Ba₄O₃F₂ (C2/m, No. 12), n-type conduction by r2SCAN+SOC => thermoelectric power at 300 K and a carrier density of 1e+18 cm⁻³ -516 uV/K, thermoelectric power at 300 K and a carrier density of 1e+19 cm⁻³ -322 uV/K, thermoelectric power at 300 K and a carrier density of 1e+20 cm⁻³ -150 uV/K, thermoelectric power at 300 K and a carrier density of 1e+21 cm⁻³ -27 uV/K
CaNiO3 (P63mc), electrons by r2SCAN+U+SOC => thermoelectric power at 300 K and a carrier density of 1e+18 cm⁻³ -758 uV/K, thermoelectric power at 300 K and a carrier density of 1e+19 cm⁻³ -560 uV/K, thermoelectric power at 300 K and a carrier density of 1e+20 cm⁻³ -364 uV/K, thermoelectric power at 300 K and a carrier density of 1e+21 cm⁻³ -178 uV/K